Calculations on Sn substituting for Al (site 1 of 5) in Ti3Ru8Al5 in I4mm (1 in 10) with DFT (r2SCAN) yield a substitutional energy of 1.00 eV.
Calculations on CaSn2 in No. 166 with SevenNet-0 (machine-learned potential) yield a formation energy from the elements of -0.46 eV per atom.
With DFT (r2SCAN), we obtain for a Br-on-Se substitution in ordered GeSe0.25Te0.75 in No. 6 (1 in every 4 substituted) a substitutional energy of 0.72 eV.
With DFT (r2SCAN), we obtain for a neutral Co-on-Sn antisite defect in CoPt9Sn2 in No. 123 (24 atoms per supercell) (remark: not the ground state) a mean outward NN displacement Δr around the defect of -0.038 Å and a largest host-atom relaxation distance of 0.066 Å.
With HSE03, we obtain for NiSb5Sn4 in No. 69 a calculated energy gap of 0.00 eV.
Calculations on a Zn-on-Si substitution in barium disilicide in No. 191 (1 in every 24 substituted) with DFT-LDA yield an electronic density of states near the Fermi level (within about 0.4 eV) of 0.492 states/eV per atom.
Calculations on HgMgSe4Zn2 in No. 82 with DFT (PBEsol) yield a bulk modulus of 56 GPa.
Calculations on Ag2SSb2Se5 in No. 8 with r2SCAN+D3(BJ) (remark: doubtful: it includes the strain energy of another functional's geometry) yield a formation energy from the elements of -0.14 eV per atom.
Calculations on a neutral As vacancy in In3GaN2As2 in Amm2 (32-atom cell) with EV93 yield an electronic density of states near the Fermi level (within about 0.4 eV) of 0.198 states/eV per atom.
Calculations on AlCaMg(10-10) surface in No. 189 (d_slab = 20.3 Å) with hybrid DFT (HSE06) yield a vacuum work function of 3.07 eV.
Calculations on a (010) film of CaY2Te3 (about 9 Å thick) with DFT (PBEsol) yield an electronic density of states near the Fermi level (within about 0.2 eV) of 0.483 states/eV per atom.
Calculations on HfS8V2Zr in No. 12 with HSE06+D3(BJ) (remark: doubtful: the cells may differ in a second way, such as a distortion that only some of them made, so their differences needn't come from the stated change) yield a calculated energy gap of 0.30 eV.
Calculations on HN2P in No. 19 with LAK yield a calculated largest energy gap near the Fermi level of 5.684 eV and a calculated energy separation between the highest filled and lowest empty states of 5.684 eV.
With DFT (r2SCAN), we obtain for the (11-20) surface of InAlAsSb in P3m1 (10.8 Å film) an electron affinity χ of 3.87 eV.
With PET-OMat-S (machine-learned potential), we obtain for Pb3Se2SnTe2(010) surface in No. 8 (d_slab = 11.0 Å) a γ_surf of 0.31 J/m².
With hybrid DFT (HSE06), we obtain for MgSc3N in P1 an electronic density of states near the Fermi level (within about 0.4 eV) of 0.620 states/eV per atom.
Calculations on Ag3Au4Pd in No. 139 with EAM (force field) yield a V/N of 16.5 Å³/atom.
Calculations on BaZn2Al5 in Immm with PET-MAD-S 1.6 (machine-learned potential) yield a formation energy from the elements of -0.19 eV per atom.
Calculations on HfNbPdTi(110) surface in No. 99 (d_slab = 11.5 Å) with DFT (r2SCAN) yield a γ_surf of 2.05 J/m².
Calculations on CrV5 in No. 194 with DFT (PBEsol) yield a lowest q = 0 optical phonon frequency ν_opt (minus sign if imaginary) of 153.3 cm-1.
Calculations on a Mg-on-Al substitution (site 1 of 2) in D022 niobium trialuminide (1 in every 27 substituted) with r2SCAN+SOC yield an electronic density of states near the Fermi level (within about 0.4 eV) of 0.207 states/eV per atom.
Calculations on a neutral Al-on-Ti antisite defect in Al4Co5Ti in No. 123 (40 atoms per supercell) with DFT (PBEsol) yield an electronic density of states near the Fermi level (within about 0.4 eV) of 0.559 states/eV per atom, an electron spin polarization in an energy window around E_F of 3.76 % and a largest single-site spin moment (m_max) of 0.183 μ_B.
With DFT (r2SCAN), we obtain for Au3SnSb2 in Fmmm a calculated energy gap of 0.00 eV.
With DFT (r2SCAN), we obtain for Sb2VO5 in P-1 a calculated energy separation between the highest filled and lowest empty states of 1.667 eV.
Calculations on FMoO4Sc in No. 12 with hybrid DFT (HSE06) yield a calculated energy gap of 5.33 eV.
With hybrid DFT (HSE06), we obtain for K2NaP in Cmcm a calculated energy gap of 1.03 eV.
Calculations on a (010) film of CrIrNi (about 8 Å thick (on the ordered crystal's own axes), with Mn for the outermost Cr) with DFT (PBEsol) (remark: doubtful) yield a vacuum work function of 5.16 eV.
With PET-MAD-S 1.6 (machine-learned potential), we obtain for AlAu2HgSc4 in No. 12 a V/N of 20.0 Å³/atom.
With DFT (r2SCAN), we obtain for D022 Pt3V a unit cell dimension a of 3.861 Å and a c of 7.904 Å. In experiments on it, a = 3.86 Å (TiAl3 type (DO22)).
With SevenNet-l3i5 (machine-learned potential), we obtain for Ca2F8Rh in No. 12 a formation energy from the elements of -2.86 eV per atom.
Calculations on AlAu6Ba2Mg in No. 166 with PET-OMat-S (machine-learned potential) yield a V/N of 25.8 Å³/atom.
Calculations on a neutral Ga-on-Y antisite defect in GaRuY in No. 187 (36 atoms per supercell) with r2SCAN+SOC yield an electronic density of states near the Fermi level (within about 0.4 eV) of 0.596 states/eV per atom.